DFT results

With DFT (PBE), we obtain for foordite SnNb₂O₆ a density of 5.49 g/cm³, an energy above competing phases of -18 meV/atom and a cohesive energy of 6.36 eV/atom.
Calculations on BaSb₂O₄ (C2/c, no. 15) with DFT (r2SCAN) yield a density of 5.95 g/cm³, an energy above competing phases of 51 meV/atom and a cohesive energy of 4.57 eV/atom.
Calculations on LuRu3BeB (P-6m2) with DFT (r2SCAN) yield a density of 10.32 g/cm³, a cohesive energy of 5.87 eV/atom and a states at Fermi level of 0.79 per eV per atom.
Calculations on LaEuO₃ (Pnma, no. 62) with DFT (r2SCAN) yield a density of 7.05 g/cm³, an energy above competing phases of 48 meV/atom and a cohesive energy of 6.29 eV/atom.